Simulation summary

HSE gives the Al-Cl pair (AlSi–ClC) in 4H-SiC (P6_3mc) (4H polytype, charge +1, spin 1/2, on the hexagonal site of C and the hexagonal site of Si, about Cs symmetry, nucleus: Si with 4 C at 1.89 to 1.91 Å and 1 Si at 2.64 Å, 2.64 Å from the atom with the most spin) (remark: rough, as it's sensitive to the k-mesh; the isotropic part lacks core polarization) a principal ²⁹Si hyperfine value (smallest in size) of 1.24 MHz, a principal ²⁹Si hyperfine value (middle in size) of 1.28 MHz and a principal ²⁹Si hyperfine value (largest in size) of -2.81 MHz.